We ran r²SCAN on the point defect Al$_{Si}$ (site 3 of 3) in Co$_{2}$Ni$_{3}$Si$_{10}$ (I4/mmm) (5% Al) (remark: doubtful) and found that its DOS near E$_{F}$ (about ±0.4 eV) is 0.197 states/eV per atom.

When a Sc$_{3}$Cu$_{2}$(101) slab (P4/mmm) (12.6 Å film) is calculated with PET-OMat-S (machine-learned potential), the γ$_{surf}$ is 1.31 J m⁻².

We ran MACE-MPA-0+D3(BJ) (machine-learned potential) on the point defect Sb$_{Sn}$ in CuSnBi (F$\bar{4}$3m) (1 in 8) and found that its substitution energy E$_{sub}$ is 0.16 eV.

When the (100) surface of Pd5Sn (C2/m) (12.4 Å film) is calculated with HSE12, the theoretical bandgap energy is 0.00 eV.